With r2SCAN, we obtain for a $\mathrm{P_{As}}$ center (4-fold site) in SrNiAs$_2$ [C2/c] (1 in 16) a lattice constant a of 4.398 Å, a lattice constant b of 16.31 Å, a lattice constant c of 4.425 Å, a mean distance from the doped site to its 4 nearest neighbours of 2.319 Å and a change in volume per atom of -0.715 %.
Calculations on the (101) surface of LaSc$_5$Zn$_4$ [P4/mmm] (6.5 Å film) with vdW-DF3-opt2 (remark: doubtful: it includes the strain energy of another functional's geometry) yield a surface energy of 1.5 J/m².
Calculations on NbAu$_2$ [P6/mmm] with r²SCAN+SOC yield a density of states within about 0.4 eV of the Fermi level of 0.343 states/eV per atom.
With SevenNet-0 (machine-learned potential), we obtain for In$_3$Al$_2$PAs$_4$ [Imm2] an elastic Debye temperature of 248.5 K.
Calculations on La$_6$GaSb$_2$ [P$\bar{6}$2m] with PBEsol yield a lowest optical phonon at the zone centre (negative if imaginary) of 21.90 cm⁻¹.
Calculations on the (10$\bar{1}$0) surface of Mg$_3$Y$_3$AgZn$_2$ [P$\bar{6}$2m] (6.5 Å film) with HSE06 yield a work function of 2.9 eV.
Calculations on LaAg$_2$Zn$_2$ [I4/mmm] with PBEsol yield a formation energy of -0.2 eV per atom.
Calculations on a $\mathrm{Co_{Rh}}$ center in ScRhPtSn [I$\bar{4}$m2] (1 in 8) with r2SCAN yield a substitution energy of 1.1 eV.